Calculated properties

mBJ predicts that BeGeAs₂ (space group #122) has an electron band mass of 0.35 m_e.

MS0 predicts that In₃GaAl₂P₆ (space group #21) has an electron band mass of 0.18 m_e.

DFT (LDA) gives Ba2SO5 (space group C2) an electron band mass of 1.21 m_e.

DFT-PBEsol predicts that Hf₂Ni₂GaBi (space group #122) has an electron band mass of 0.52 m_e.

r2SCAN+D3(BJ) gives Al₂Si₂O₇ (space group #12) an electron band mass of 0.43 m_e.

DFT-HSE06 gives Li₃PS₂O₂ (space group #42) an electron band mass of 0.62 m_e.

HLE17 gives ZnIn₂Se₂S₂ (space group #35) an electron band mass of 0.22 m_e.

DFT-r2SCAN predicts that CdNb₂O₆ (cadmium metaniobate) (space group #12) (remark: doubtful) has an electron band mass of 1.49 m_e.

DFT (LDA) gives MgNbOsGa (space group #216) an electron band mass of 0.33 m_e.

DFT (LDA) predicts that NaLi7O8 (space group Imm2) (remark: doubtful) has an electron band mass of 1.62 m_e.

DFT-PBEsol predicts that K₄Ba₄Hg₄BiSb₃ (space group #215) has an electron band mass of 0.18 m_e.

DFT-r2SCAN predicts that CsClF (space group I4/mmm) has an electron band mass of 2.51 m_e.

BEEF-vdW predicts that Cd₄HgTe₅ (space group #119) has an electron band mass of 0.04 m_e.

TM gives Ba₄PbAt₄ (space group #12) an electron band mass of 0.42 m_e.

DFT-r2SCAN predicts that SnGe₂Te₆ (space group #15) has an electron band mass of 0.51 m_e.

vdW-DF3-opt2 predicts that Ca2ZnO3 (space group Immm) has an electron band mass of 0.36 m_e.

HSE12s gives In₂Ga₂AlSb₅ (space group #119) an electron band mass of 0.05 m_e.

DFT-PBEsol gives RbAu₂PSe₄ (space group #23) an electron band mass of 0.64 m_e.

DFT-r2SCAN predicts that Li4CuNBr2 (space group Immm) (remark: doubtful) has an electron band mass of 0.40 m_e.

r2SCAN+SOC gives Mg₂SeTe (space group #123) an electron band mass of 0.26 m_e.

r2SCAN+SOC gives In3Al2P4As (space group Imm2) an electron band mass of 0.16 m_e.

r2SCAN+rVV10 gives Cs₂MnBr₆ (space group #225) an electron band mass of 0.78 m_e.

DFT-r2SCAN predicts that BeZnSiGeAs₄ (space group #82) has an electron band mass of 0.32 m_e.

r2SCAN+D3(BJ) predicts that HfSnS₄ (space group #11) has an electron band mass of 0.83 m_e.